DFT results

Ba3HfZr2As6 [C2/m] was studied in BEEF-vdW, where its calculated bandgap energy equals 0.00 eV.
Within DFT-r2SCAN, Mg5Co6Al [Immm] is found to have a calculated bandgap energy of 0.00 eV.
Within DFT-r2SCAN, cubic HfCoCu4 [F-43m, #216] (remark: doubtful) is found to have a heat of formation of -0.08 eV atom⁻¹.
orthorhombic MgIn2O4 [Cmce, #64] was studied in DFT-PBEsol, where its heat of formation equals -1.85 eV atom⁻¹.
Within DFT-r2SCAN, orthorhombic LaOsAl4 [Pmma, #51] (+1.2% (010) biaxial strain) is found to have a cell volume per atom of 19.7 Å³ per atom.
Pb2Ge3C [Cm] (on the lattice of Sn2Ge3C) was studied in AM05, where its DOS near EF (about ±0.2 eV) equals 0.102 states/eV per atom.
tetragonal K2GeBr6 [I4/m, #87] was studied in DFT-HSE06, where its calculated Eg (direct) equals 2.055 eV.
Within DD-r2SCANH, CsSbF4 [C2] is found to have a calculated Eg (direct) of 7.973 eV.
orthorhombic ordered Cs0.75Na0.25Se [Immm, #71] was studied in DFT-PBEsol, where its conduction-band effective mass equals 0.35 mₑ.
Within MS-PBEl, tetragonal Al2CoCu2 [I4/mmm, #139] (remark: doubtful: it includes the strain energy of another functional's geometry) is found to have a heat of formation of -0.41 eV atom⁻¹.
tetragonal ordered BaSe0.8Te0.2 [I4/m, #87] was studied in DFT-HSE06 (remark: doubtful: two programs disagree under PBEsol), where its calculated bandgap energy equals 2.68 eV.
tetragonal Sr2NiO2Br2 [I4/mmm, #139] (ferromagnetic configuration) was studied in r2SCAN+D3(BJ), where its net magnetization equals 0.17 Bohr magnetons per atom.
Within rSCAN, monoclinic C12H6N2O2S2 [P2_1/c, #14] (remark: doubtful) is found to have a conduction-band effective mass of 2.96 mₑ.
monoclinic Co2NiPd [P2_1/m, #11] was studied in EAM (force field), where its softest optical mode frequency at q = 0 (negative if unstable) equals 65.51 cm^-1.
trigonal Pd2BiTe3 [P-3m1, #164] was studied in DFT-r2SCAN, where its heat of formation equals -0.32 eV atom⁻¹.
Within CHGNet 0.3.0 (machine-learned potential), orthorhombic Sc4SnSe3 [Cmmm, #65] (-1.5% (010) biaxial strain) is found to have an energy relative to the unstrained structure of 4.193 meV/atom and a mean in-plane normal stress in the tension-positive convention of -2.170 GPa.
rhombohedral ordered PbGe0.5Si0.5 [R3m, #160] was studied in BEEF-vdW, where its DOS near EF (about ±0.2 eV) equals 0.226 states/eV per atom.
trirutile Li2TiF6 (pressurized to 6 GPa) was studied in DFT-PBEsol, where its softest optical mode frequency at q = 0 (negative if unstable) equals 31.69 cm^-1, its mean high-frequency relative permittivity equals 2.595, its n∞ (orientational average) equals 1.611 and its extraordinary minus ordinary refractive index equals 0.026.
Within PET-OMat-S (machine-learned potential), orthorhombic Sc2Ni2Zn [Immm, #71] is found to have a heat of formation of -0.50 eV atom⁻¹.
Within rVV10, monoclinic LiH4PCO3 [P2_1/c, #14] (under uniaxial strain of -2.4% in the [010] direction) is found to have an energy relative to the unstrained structure of 0.614 meV/atom and a longitudinal stress in uniaxial tension (+) or compression (−) of -0.840 GPa.
rhombohedral ordered In2.5Al0.5As0.5P3.5 [R3m, #160] (-3% (0001) biaxial strain) was studied in DFT-PBEsol, where its cell volume per atom equals 23.2 Å³ per atom.
tetragonal Hf3WO8 [P-4m2, #115] was studied in SCAN (remark: doubtful: it includes the strain energy of another functional's geometry), where its heat of formation equals -3.26 eV atom⁻¹.
orthorhombic BaAu [Pnma, #62] (under uniaxial strain of +1.5% in the [010] direction) was studied in WC, where its calculated bandgap energy equals 0.00 eV.
trigonal KMnVF6 [P312, #149] (-3% (0001) biaxial strain, out-of-plane dimension fixed) was studied in DFT-PBEsol, where its net magnetization equals 0.78 Bohr magnetons per atom.